Simulation summary

| Formula | Space group | Case | Functional | Remark | Defect formation energy [eV] |
|---|---|---|---|---|---|
| Ba₂Ga₄Pt₅ | Fmmm, no. 69 | neutral Ba vacancy (V_Ba), 33-atom cell, from the pure elements | DFT-HSE06 | doubtful: it includes the strain energy of another functional's geometry | 2.66 |